Crystal & Symmetry & Functional & Remark & Result \\
\hline
NiAuSn & Pnma & r2SCAN & - & resistivity × MFP, worst axis 17.4 ×10⁻¹⁶ Ω m² \\
SrLa2Sb2 & No. 127 & r²SCAN+rVV10 & - & ω_p 1.23 eV; rms electron group velocity at E_F 2.60 ×10⁵ m/s; figure of merit ρ_0λ 88.1 ×10⁻¹⁶ Ω m²; minimum unscreened plasma frequency 1.23 eV; Drude plasma energy (maximum over directions) 1.24 eV; figure of merit ρλ along the optimal transport axis 85.2 ×10⁻¹⁶ Ω m² \\
CsAg3F6 & P1 & r2SCAN & - & electron occupation of the 5p subshell per cesium atom 6.0; occupied Cs 5p band center relative to the valence band maximum -6.01 eV; electron occupation of the 4d subshell per silver atom 9.5; occupied Ag 4d band center relative to the valence band maximum -2.09 eV; electron occupation of the 2p subshell per fluorine atom 5.7; occupied F 2p band center relative to the valence band maximum -3.42 eV \\
Zr3NbZn4 & No. 123 & r2SCAN & - & zz component of the Nb electric-field-gradient tensor in its principal axis system 0.51 ×10²¹ V/m²; asymmetry parameter η of the Nb EFG tensor 0.00; magnitude of C_Q(Nb) 3.98 MHz; highest pure quadrupole resonance frequency of niobium 0.663 MHz \\
Ba3Al2SnGe & No. 44 & r2SCAN & - & computed band gap 0.0 eV \\
YbHg2 & No. 191 & r2SCAN & metallic, and in good metals electrons carry most of the heat & B/G 2.27; v_l 2.55 km/s; transverse acoustic velocity 1.35 km/s; average acoustic velocity 1.50 km/s; Debye temperature θ_D 155 K; minimum lattice thermal conductivity κ_min 0.35 W/m·K \\
Ba4SrTa3O12 & Im-3m & r2SCAN & - & density of states at the Fermi energy including spin-orbit interaction 0.25 per eV per atom \\
MnFe2 & No. 12 & r2SCAN & - & atomic volume 12 Å³ per atom \\